DFT (LDA) run on NbSn2Se3S3 [Cm, monoclinic] (remark: doubtful: it includes the strain energy of another functional's geometry) finished: enthalpy of mixing ΔH_mix from the C2/m end members NbSn2S6 and NbSn2Se6 = -8.705 meV per atom
r²SCAN-L run on NbSn2Se5S [Cm] (remark: doubtful: it includes the strain energy of another functional's geometry) finished: enthalpy of mixing ΔH_mix from the C2/m end members NbSn2S6 and NbSn2Se6 = -7.178 meV per atom